Tl₂SnSb₃O₁₂ (P312)
functional: r2SCAN+rVV10
bulk modulus: 128 GPa

K₄Tl₄Al₆Si₆O₂₄ClF (P23)
functional: r²SCAN
bulk modulus: 77 GPa

ordered Sc₂Se₀.₅S₂.₅ (Pmmm)
functional: r2SCAN+rVV10
bulk modulus: 64 GPa

Au₂InGaTe₄ (gold indium gallium telluride) (I4̄)
functional: r²SCAN
bulk modulus: 22 GPa

SrGa₂TiN₄ (strontium gallium titanium nitride) (P3₁21)
functional: r²SCAN
bulk modulus: 152 GPa

TiGe7O16 (P2/m)
functional: r²SCAN
bulk modulus: 249 GPa

ordered Ta₂.₅Nb₀.₅Sn (P4̄m2)
functional: r²SCAN
bulk modulus: 188 GPa

MgBeSi₂N₄ (Pmn2₁)
functional: r²SCAN
bulk modulus: 206 GPa

TiGeSi (C2/c)
functional: r²SCAN
bulk modulus: 135 GPa

YNb₅C₆ (yttrium niobium carbide) (C2/m)
functional: r²SCAN
bulk modulus: 275 GPa

Y₃InC₂ (yttrium indium carbide) (Cmcm)
functional: r²SCAN
bulk modulus: 72 GPa

intermetallic DyCuAl₃ (I4mm)
functional: r²SCAN
bulk modulus: 96 GPa

AgCl (P63/mmc)
functional: r²SCAN
bulk modulus: 52 GPa
measured: AgCl (Fm-3m): bulk modulus = 44.5 GPa (single crystal, 260 K, from single-crystal elastic constants)

Cu(CO)(BF₄) (R3m)
functional: r²SCAN
bulk modulus: 8 GPa

Ge₅AsTe₄ (I4/mmm)
functional: r2SCAN+rVV10
bulk modulus: 49 GPa

BiGeSbO5 (Cc)
functional: r2SCAN+rVV10
bulk modulus: 79 GPa

Y₄Cu₂O₇ (yttrium copper oxide) (C2/m)
functional: r2SCAN+U
bulk modulus: 119 GPa

Ba₃LaTi₄O₁₂ (barium lanthanum titanium oxide) (Im3̄m)
functional: r2SCAN+U
bulk modulus: 186 GPa

intermetallic TiNb₂Cu (P4/nmm)
functional: r²SCAN
bulk modulus: 156 GPa

AgAuInGaTe3Se (P1)
functional: r²SCAN
bulk modulus: 36 GPa

ordered Hf₀.₇₅Ti₀.₂₅O₂ (P1̄)
functional: r²SCAN
bulk modulus: 191 GPa

TlLaGa₄I₈ (thallium lanthanum gallium iodide) (I4̄)
functional: r2SCAN+rVV10
bulk modulus: 16 GPa

Li3NbO4 (Pmn21)
functional: r²SCAN
bulk modulus: 63 GPa

K₃TaNb₂O₆(BO₃)₂ (Cm)
functional: r²SCAN
bulk modulus: 140 GPa